First-principles data

the reaction Co(tmeda)(C2H4)Cl* → Co(tmeda)Cl* + C2H4* on Co(0001) (tmeda: tetramethylethylenediamine) was studied in rev-vdW-DF2 (remark: this method puts whole depositions too far uphill; a bond is so stretched that an adsorbate may be little more than its pieces; a pose with a barely broken bond is lower), where its reaction energy relative to isolated adsorbed species, without coadsorbate interactions equals -0.58 eV.

Within optB88-vdW//rev-vdW-DF2, the elementary step CHCHO* + * → HCO* + CH* on Ir(100) (remark: not checked against measurements) is found to have a reaction energy relative to isolated adsorbed species, without coadsorbate interactions of -0.52 eV.

Within r²SCAN+rVV10//rev-vdW-DF2, SiH₂I₂* → SiHI₂* + H* on Ru/Si-terminated RuSi(110) (CsCl-type) with 7.2 Cl per nm² already adsorbed (0.97 nm² surface supercell) (remark: not checked against measurements; the layer rearranges into a higher form than its reference, and a lower one may exist; an adsorbed state may be short-lived) is found to have a reaction energy relative to isolated adsorbed species, without coadsorbate interactions of -0.01 eV.

The reaction In(CH3)3(g) + NH2* → NH(In(CH3)2)* + CH4(g) (exchange with a surface group; the two bonds swap partners) at a surface In atom on otherwise unpassivated InN(10-10) surface (neighbouring N site occupied by H, cell area 1.61 nm²) was studied in rev-vdW-DF2//r²SCAN+rVV10 (remark: not checked against measurements; other bonds change too; the surface rearranged as it relaxed), where its E_rxn (separated products vs. separated reactants) equals -1.60 eV, its reaction energy to the adsorbed product state, referenced to the separated reactants, before desorption equals -1.79 eV and its energy cost of desorbing the gaseous product from the surface equals 0.18 eV.

SiH₄* → SiH₃* + H* on the Si-terminated NbSi₂(10-12) surface with 3.9 N(CH₃)₂/nm² preadsorbed (1.53 nm² surface supercell) was studied in rev-vdW-DF2 (remark: not checked against measurements; the layer rearranges into a higher form than its reference, and a lower one may exist; it may split as it lands), where its reaction energy relative to isolated adsorbed species, without coadsorbate interactions equals -0.56 eV.

Within rev-vdW-DF2//r²SCAN+rVV10, the reaction SbH* → Sb* + H* (decomposition of an adsorbed fragment; the group's H moves to a surface Ge atom that is bonded to its site) bridging neighbouring atoms of two dimers in one row (Ge and Ge) on otherwise adsorbate-free Si(001)(2×1) whose topmost atomic layer is Ge (2.36 nm² surface cell) (remark: not checked against measurements; a state with two lone dangling bonds may have a lower, spin-polarized form) is found to have a reaction energy of -0.30 eV.

Within optB88-vdW//rev-vdW-DF2, N₂H₄(ads) → NH₂NH(ads) + H(ads) on Me-amd-precovered (3.1 nm⁻²) Ru(0001) (1.59 nm² cell, Me-amd: N,N'-dimethylacetamidinate) (remark: not checked against measurements) is found to have a reaction energy relative to isolated adsorbed species, without coadsorbate interactions of -0.75 eV.

The reaction Si-H + NH3 → Si-NH2 + H2 of one molecule with one Si-H bond in H₁₂Si₁₀₈ model of a-Si:H with 10% H (at one representative 1.5 Å bond, attacked Si with bond lengths Si–H 1.50 Å and Si–Si 2.33, 2.35 and 2.48 Å, leaving H bonded to 1 Si) was studied in PBE0-D3(BJ) on r²SCAN+rVV10 geometries (remark: the same calculation in r2SCAN+rVV10 missed its lab check on reaction energies; a learned potential made the glass; some cells of the glass have a lower form), where its overall reaction energy from the separated molecule and glass to the reacted glass and gaseous by-product (negative if exothermic) equals -0.05 eV.